{"compound": "lonsdaleite elemental silicon", "method": "RPA@r²SCAN", "energy relative to the P43212 structure [meV/atom]": -163.7}